Simulation summary

1. F-terminated α-cristobalite SiO$_2$(101) (4.9 F nm⁻²), etch step (*O)SiF3 + ClF3(g) → *OClF2 + SiF4(g) (ClF3 breaking the last Si-O back bond; once the site has reacted with 2 HF), 1.63 nm² cell: HSE06-D3(BJ)//r2SCAN+rVV10 with a ωB97M-V cluster correction (remark: not checked against measurements; other bonds change too) reaction energy from separated reactants to separated products 0.00 eV, energy of the adsorbed products relative to the separated reactants -0.24 eV
2. C–H bond cleavage in chemisorbed CH, leaving C and H adatoms on Ir(100): optB88-vdW//rev-vdW-DF2 (remark: not checked against measurements) reaction energy relative to isolated adsorbed species, without coadsorbate interactions 0.13 eV
3. elementary step H$_2$O$_2$* → OOH* + H* on PF$_3$-covered Rh(111) with 3.0 preadsorbed PF$_3$ per nm², 1.01 nm² cell: optB88-vdW//rev-vdW-DF2 (remark: not checked against measurements; an adsorbed state may be short-lived) reaction energy relative to isolated adsorbed species, without coadsorbate interactions -0.19 eV
4. reaction Ni(CH2CHCH)(Cp)* → Ni(Cp)* + CH2CHCH* on Al-terminated Ni2Al3(10-11): RPBE//rev-vdW-DF2 (remark: this method puts whole depositions too far uphill) reaction energy relative to isolated adsorbed species, without coadsorbate interactions -1.18 eV
5. elementary step CH$_3$CH$_2$OH* ⟶ CH$_3$CH$_2$O* + H* on a Ru(0001) surface precovered with 2,3-dimethylbutadiene at 1.3 nm⁻², 1.59 nm² cell, dmbd: 2,3-dimethylbutadiene: r2SCAN+rVV10//rev-vdW-DF2 (remark: not checked against measurements) reaction energy relative to isolated adsorbed species, without coadsorbate interactions -0.73 eV
6. reaction Al(iPr-amd)I* → AlI* + iPr-amd* on Al/Cu-terminated η2-CuAl(001) (axes b < c < a), iPr-amd: N,N'-diisopropylacetamidinate: r2SCAN+rVV10//rev-vdW-DF2 (remark: this method puts whole depositions too far uphill) reaction energy relative to isolated adsorbed species, without coadsorbate interactions 0.38 eV
7. reaction Al(Cp)* → Al* + (Cp)* on Al-terminated D023-ZrAl3(110): rev-vdW-DF2 (remark: this method puts whole depositions too far uphill) reaction energy relative to isolated adsorbed species, without coadsorbate interactions -0.04 eV
8. otherwise H-covered Si(001)-2×1 with rebonded SB steps, reaction Cl* + H* → HCl(g) (recombinative desorption) at two neighbouring rebonded atoms at a step's foot (Si-Cl and Si-H), 4.73 nm² cell: HSE06-D3(BJ)//r2SCAN+rVV10 (remark: not checked against measurements) reaction energy including product desorption 3.17 eV
9. reaction MoCp(NO)* → Mo(NO)* + (Cp)* on Mo(111): RPBE//rev-vdW-DF2 (remark: this method puts whole depositions too far uphill) reaction energy relative to isolated adsorbed species, without coadsorbate interactions -0.18 eV